V4B8H (space group Fmm2), no spin by DFT-r2SCAN -> theoretical density 5.07 g/cm³, energy of cohesion 5.97 eV per atom, N(E_F) 0.386 per eV per atom
SiMe(iPr)2(NMe2), 250 °C by B3LYP-D3(BJ) -> E_TS(oxide) 0.36 eV, reaction energy (oxide surface) -0.88 eV
tetragonal Na₂CaGeO₄ (space group P4̄2₁c), ISPIN = 1 by DFT-r2SCAN -> formation energy from the elements -2.18 eV per atom
Sc5TaN6 (space group C2/m) by DFT-r2SCAN -> magnetic moment per atom 0.00 μB/atom
orthorhombic intermetallic BaCaSn₂ (space group Pmmn) by DFT-PBE -> formation energy from the elements -0.67 eV per atom
tetragonal intermetallic Hf₂PdBi₂ (space group I4/mmm) by DFT-r2SCAN -> theoretical density 11.77 g/cm³, decomposition energy (negative if stable) 87 meV/atom, energy of cohesion 4.59 eV per atom, N(E_F) 0.65 per eV per atom
H/Si₅Ge₁/methyl film with an areal electron concentration of 15.5×10¹² cm⁻² by DFT-r2SCAN -> electric-field-induced change in E_g -242 meV
Ir-covered Rh(111) held at 100 °C by our DFT code (PBE) -> ε_d − E_F -2.27 eV, lowest second-layer exchange energy -0.02 eV, adsorption energy of CO -1.90 eV, ν(M–CO) of atop CO 528 cm-1, stretching frequency ν(C–O) for top-site CO 2048 cm-1
Cs3Ag3I2Br4 (space group I-4m2) by r2SCAN+rVV10 -> computed smallest direct band-gap energy E_g,dir 2.21 eV
layer of GaInAsSb on +1%-strained InAs, starting with the cation plane by VASP (PBE) (remark: positive if it keeps its carrier in the second material) -> VB offset -0.320 eV, ΔE_c 0.152 eV
rhombohedral TlCuSb₂Se₄ (space group R3m) by DFT-r2SCAN -> formation energy from the elements -0.28 eV per atom
RhSbP (space group P21/c) by DFT-r2SCAN -> theoretical density 7.65 g/cm³, decomposition energy (negative if stable) -3 meV/atom, energy of cohesion 4.40 eV per atom
zircon-type tantalum borate by DFT-r2SCAN -> G 171 GPa, Young's modulus of elasticity 432 GPa
orthorhombic KVO₃ (potassium metavanadate) (space group Pbcm) by DFT-r2SCAN -> self-trapping energy of the electron polaron 0.69 eV, self-trapped electron level depth 1.68 eV, energy level below the CBM of an electron self-trapped on V 1.68 eV
Si: the Si(001) surface with 1 N and 3 O added, structure 3a3f49 by our DFT code (PBEsol) -> E_rel (start = 0) -4.39 eV
orthorhombic CaSbO₂I (space group Cmcm) by DFT-PBEsol -> theoretical density 5.36 g/cm³
monoclinic Li₂PbZn₃Cl₁₂ (lithium lead zinc chloride) (space group P2/m), (001) slab by r2SCAN+rVV10 -> ionization energy (IE) calculated with a semilocal XC functional 7.92 eV, electron affinity at the semilocal level 6.51 eV
cubic intermetallic ScCu₂Al (111) surface (space group Fm3̄m) by r2SCAN+rVV10 -> surface energy γ 1.89 J m⁻²
aluminum on (110)-oriented germanium capped with 3 atomic layers of ZnSe by our DFT code (PBE) -> n-type Schottky barrier height 0.925 eV, log10 of the gap-state density at midgap 13.11 per eV and cm², ideal work of adhesion 0.818 J m⁻²
h-BN with C substituting for B at (-1,-1), (0,0) and (1,0) and for N at (-1,-1), (1,-1) and (1,0) by our DFT code (PBE) -> E_ZPL 1.789 eV, Huang-Rhys (HR) factor S 2.01, linear Stark shift dipole moment 13.5 D, triplet energy relative to the ground state 1.41 eV
ThCuAu2 (space group Pmmn) by DFT-r2SCAN -> formation energy from the elements -0.50 eV per atom
tetragonal intermetallic Pa₃Al (110) surface (space group I4/mmm) by r2SCAN+rVV10 -> WF 3.68 eV
GeH2(OMe)(NH2), 200 °C by B3LYP-D3(BJ) saddle energies with OrbMol vibrations in transition-state theory and a hole-coating simulation -> log₁₀ of the saturation dose for coating the hole, in Pa·s 3.49
ZnTe with 20% CdTe, doped with 10^17 cm⁻³ Na, grown at 800 °C with anion share 0.65 by VASP (PBEsol with hybrid band edges) -> log₁₀(p/cm⁻³) 16.79, acceptor binding energy 0.0457 eV, log₁₀ of the charge carried by compensating defects in e per cm³ 16.67, thermodynamic supersaturation -0.323 eV
AcIr3B (space group Pm-3m), (100) surface by r2SCAN+rVV10 -> surface energy γ 1.99 J m⁻²
AcGaGe (space group P63/mmc) by DFT-r2SCAN -> formation energy from the elements -0.76 eV per atom
palladium homoepitaxy on the (100) surface at a growth temperature of 425 K and a growth rate of 0.2 ML/s by DFT-PBE -> diffusion barrier on the terrace 0.730 eV, energy barrier for descending a step 0.856 eV
monoclinic Na₅(N₃)Cl₄ (space group C2/m) by DFT-r2SCAN -> r2SCAN electronic dielectric constant 2.40
rhombohedral Hf₇Ti₄N₁₂ (hafnium titanium nitride) (space group R3̄m), (0001) slab by DFT-r2SCAN -> ionization potential 6.46 eV
orthorhombic ZnHfS₃ (zinc hafnium sulfide) (space group Pnma) by DFT-HSE06 -> computed E_gap 2.66 eV
hexagonal ZrTe (zirconium monotelluride) (space group P6̄m2), (112̄0) slab by DFT-PBE -> WF 3.64 eV
P center in Al₆Ga₃₀N₃₆ by HSE06 with charge correction, and PBE+U band edges corrected to HSE06 -> defect level position above E_v 0.3979 eV, optical emission energy E_em 2.92 eV